At the r2SCAN meta-GGA level, Si-terminated fluorite-type NiSi2(111) with one N adatom per surface cell (terminated with the top layer 0.78 Å above the next ((Ni)) layer, surface cell area 151 Å²) shows a mean interatomic distance of bonded Ni–N pairs linking added atoms and substrate of 2.07 Å and a mean interatomic distance of bonded Si–N pairs linking added atoms and substrate of 1.76 Å.